DFT results

At the harmonic transition-state theory on RPBE//rev-vdW-DF2 level, the loss of one Cl atom from adsorbed BCl2 to the Ru(0001) surface, leaving BCl* and Cl* shows a log10 of the forward rate constant in s⁻¹ (200 °C) of 11.7, a log10 of the forward rate constant in s⁻¹ (300 °C) of 11.8, a log10 of the forward rate constant in s⁻¹ (400 °C) of 11.9 and a log10 of the backward rate constant in s⁻¹ (300 °C, per site at unit coverages) of 1.9.